- SnZrS4, ultrathin sheet, +0.5% biaxial strain in its plane: WC E_strained − E_unstrained 0.383 meV/atom, average in-plane stress (tensile positive) 0.412 N/m